Calculated properties

When the (100) surface of CePtSi [I41md] (4.1 Å film) is calculated with GAM, the work function is 2.76 eV.
We ran DFT-r2SCAN on tin substituting for aluminum in In<sub>5</sub>AlAs<sub>6</sub> [C2] (1 in 4) (remark: doubtful) and found that its substitution energy is 1.48 eV.
When MoNi<sub>2</sub>Al (110) [P4/mmm] (5.7 Å film) is calculated with r2SCAN+rVV10, the calculated band gap is 0.00 eV.
When a neutral gallium vacancy defect (9-fold site) in Rh<sub>2</sub>Ga<sub>5</sub> [P-1] (28-atom cell) is calculated with DFT-r2SCAN, the density of states within about 0.4 eV of the Fermi level is 0.271 states/eV per atom.
When TaAu<sub>2</sub> [Cmmm] is calculated with PET-OMat-S (machine-learned potential), the bulk modulus is 182 GPa.
We ran DFT (LDA) on PuPt<sub>2</sub>Si<sub>2</sub> (100) [P4/nmm] (4.2 Å film) (remark: not the ground state) and found that its work function is 4.53 eV.
When CdHgS<sub>2</sub> (110) [I-42d] (6.2 Å film) is calculated with DFT-HSE06, the mean distance to the nearest neighbour is 2.470 Å, the distance between the film's outermost nuclei is 4.433 Å and the shortest distance between two atoms is 2.433 Å.
When Fe<sub>3</sub>Co<sub>2</sub>NiGe<sub>3</sub> [Amm2] is calculated with r2SCAN+rVV10, the magnetic moment is 1.02 μB per atom.
When Va_Sb^{0} in ordered In0.25Ga0.25Al0.5Sb [P-42m] (vs. pure elements, 32 atoms/cell) is calculated with DFT-PBEsol, the formation energy is 0.62 eV.
When Ta<sub>4</sub>Mo<sub>3</sub> (0001) [R-3m] (19.6 Å film) is calculated with DFT-r2SCAN, the surface energy is 2.98 J/m².
We ran DFT (LDA) on LaRhNiSnSb (100) [P4/nmm] (8.8 Å film) (remark: doubtful: it includes the strain energy of another functional's geometry) and found that its surface energy is 1.27 J/m².
When NaLi<sub>2</sub>Sb (110) [Fm-3m] (12.0 Å film) is calculated with DFT-HSE06, the calculated band gap is 1.22 eV.
When lithium substituting for copper (next to 4 Ag and 8 Al) in AgCu<sub>3</sub>Al<sub>12</sub> [Fmmm] (1 in 6) is calculated with r2SCAN+rVV10, the substitution energy is -0.12 eV.
We ran AM05 on Ba<sub>2</sub>ScO<sub>4</sub> [I4/mmm] and found that its density of states within about 0.2 eV of the Fermi level is 1.174 states/eV per atom.
We ran mBEEF on ZrTiSe<sub>4</sub> [C2/m] and found that its density of states within about 0.4 eV of the Fermi level is 0.145 states/eV per atom.
When a neutral carbon vacancy defect (site 3 of 3) in Ge<sub>7</sub>Si<sub>2</sub>C<sub>3</sub> [Cm] (36-atom cell) is calculated with DFT (LDA), the density of states within about 0.4 eV of the Fermi level is 0.135 states/eV per atom.
We ran DFT (LDA) on a (110) film of Cs2In2As2S (about 12 Å thick (on the ordered crystal's own axes)) and found that its ionization energy is 3.31 eV.
When Ti<sub>2</sub>Te<sub>5</sub>Se [Pm] is calculated with r2SCAN+D3(BJ), the calculated band gap is 0.00 eV.
We ran DFT-r2SCAN on V<sub>9</sub>MoW [Cm] and found that its volume is 13.7 Å³ per atom.
We ran PET-MAD-S 1.6 (machine-learned potential) on LaY<sub>3</sub>Sc<sub>4</sub>Pt<sub>8</sub> [I4/mmm] and found that its bulk modulus is 104 GPa.
We ran MACE-MPA-0 (machine-learned potential) on tellurium substituting for arsenic (site 3 of 3) in Al<sub>5</sub>BN<sub>3</sub>As<sub>3</sub> [P3m1] (1 in 12) and found that its substitution energy is 1.30 eV.
We ran DFT-r2SCAN on In<sub>2</sub>Ga<sub>3</sub>P<sub>4</sub>As [Imm2] (remark: doubtful: it includes the strain energy of another functional's geometry) and found that its formation energy is -0.42 eV per atom.
We ran DD-r2SCANH on Ba<sub>3</sub>AlN<sub>3</sub> [P6<sub>3</sub>/m] and found that its calculated widest gap near the Fermi level is 1.407 eV and its calculated gap between filled and empty levels is 1.407 eV.
We ran HSEsol on Ca3Sn [P63/m] and found that its density of states within about 0.2 eV of the Fermi level is 0.263 states/eV per atom.